a freestanding HfO₂ membrane with (010) faces and 6 cation layers, derived from the polar oIII polymorph (Pca2_1) (P ∥ c, 2 HF(ads) per face, 26 Å² cell) was studied in HSE06 on r²SCAN+rVV10 geometries (remark: not checked against measurements; sensitive to the arrangement of H), where its magnitude of the vacuum potential step across the slab equals 0.00 eV and its ionisation energy change ΔIE from the bare film (bulk band-edge reference, two-face average) equals 0.13 eV.

a t-ZrO₂ (100) slab in vacuum (P42/nmc, 8 cation layers) (indexed in a 3.6 × 3.6 × 5.2 Å basis, double-sided HF adsorption, 1 per side per 37 Å² cell) was studied in r²SCAN+rVV10 (remark: not checked against measurements; sensitive to the arrangement of H), where its magnitude of the vacuum potential step across the slab equals 0.00 eV.